CuNi$_2$S$_5$Te (Cm, No. 8) / HSE06+D3(BJ) (remark: doubtful: the cell and its end members may not have kept one structure) / energy of mixing from Ni2CuTe6 and Ni2CuS6 in the C2/m structure 96.54 meV/atom